Calculated properties

PET-OMat-S (machine-learned potential) run on AlFe2V [P4/mmm, tetragonal] finished: lowest ω_opt(Γ) (< 0 if imaginary) = 183.7 cm-1
PET-MAD-S 1.6 (machine-learned potential) run on Ga3Nb2 [P-1, triclinic] finished: lowest ω_opt(Γ) (< 0 if imaginary) = 37.77 cm-1
DFT-PBEsol run on GeHfNi4Zn2 [P4/mmm, tetragonal] finished: lowest ω_opt(Γ) (< 0 if imaginary) = 79.68 cm-1
DFT (LDA) run on Pb3SSe2 [P-3m1, trigonal], (0001)-plane biaxial strain: -1.5% finished: lowest ω_opt(Γ) (< 0 if imaginary) = -39.87 cm-1
DFT-PBEsol run on MgMo2O8Zn [P2, monoclinic] finished: lowest ω_opt(Γ) (< 0 if imaginary) = 99.24 cm-1, average high-frequency dielectric constant = 5.487, zero-frequency electronic refractive index (directional average) = 2.342
DFT-PBEsol run on La3O [P6322, hexagonal] finished: lowest ω_opt(Γ) (< 0 if imaginary) = 38.95 cm-1
PET-OMat-S (machine-learned potential) run on HgIn4Sb4Se [R3m, rhombohedral] finished: lowest ω_opt(Γ) (< 0 if imaginary) = 14.86 cm-1
SevenNet-l3i5+D3(BJ) (machine-learned potential) run on CCdClKO3 [P-6m2, hexagonal] finished: lowest ω_opt(Γ) (< 0 if imaginary) = -176.9 cm-1
PET-OMat-S (machine-learned potential) run on CoLaPb2 [Cmcm, orthorhombic] finished: lowest ω_opt(Γ) (< 0 if imaginary) = -34.79 cm-1
DFT (r2SCAN) run on zinc dichloride, isolated sheet, under an in-plane biaxial strain of +1.5% finished: lowest ω_opt(Γ) (< 0 if imaginary) = 116.6 cm-1
r2SCAN+D3(BJ) run on C8H16N2O8S2 [P-1, triclinic] finished: lowest ω_opt(Γ) (< 0 if imaginary) = 38.91 cm-1
MACE-MPA-0 (machine-learned potential) run on CoPdRhV [Pmmm, orthorhombic] finished: lowest ω_opt(Γ) (< 0 if imaginary) = 92.73 cm-1
rev-vdW-DF2 run on C2SiSn [R3m, rhombohedral], using the GeSiC2 cell parameters finished: lowest ω_opt(Γ) (< 0 if imaginary) = -56.95 cm-1
DFT-PBEsol run on Na2ZrF6 [P-31m] finished: lowest ω_opt(Γ) (< 0 if imaginary) = 75.99 cm-1, average high-frequency dielectric constant = 2.101, zero-frequency electronic refractive index (directional average) = 1.450, birefringence (n_e − n_o) = 0.006
DFT-PBEsol run on Ge6Ir4Mn [I-42m, tetragonal] (remark: not the ground state) finished: lowest ω_opt(Γ) (< 0 if imaginary) = 92.98 cm-1
PET-OMat-S (machine-learned potential) run on IrAuCu4 [Pmmm] finished: lowest ω_opt(Γ) (< 0 if imaginary) = 45.96 cm-1